{"formula": "orthorhombic Mg2Cd3Se4Te", "sg": "Imm2", "xc": "HSE06 hybrid DFT", "calculated band-gap energy [eV]": 1.79}
{"formula": "orthorhombic LiGeNO", "sg": "Pmmn", "xc": "DFT (PBEsol)", "calculated density [g/cm³]": 5.216, "average nearest-neighbor distance [Å]": 1.983, "a-axis length [Å]": 2.880, "lattice constant b [Å]": 4.033, "lattice constant c [Å]": 6.006, "Ge-site bond length averaged over the 6 nearest neighbours [Å]": 1.989}